dissociation of adsorbed CF<sub>3</sub>CO into adsorbed CCF<sub>3</sub> and O on Ir(111); optB88-vdW//rev-vdW-DF2 (remark: not checked against measurements); ΔE of reaction with adsorbates at infinite separation: -0.38 eV
product complex for the gas-phase ligand-exchange reaction TaBr<sub>5</sub> + AlH<sub>3</sub> → TaHBr<sub>4</sub> + AlH<sub>2</sub>Br, singlet; PBE0-D3(BJ)//ωB97X-D3(BJ) (remark: not checked against measurements); relative enthalpy at 298 K (vs. separated reactants): -168.0 kJ/mol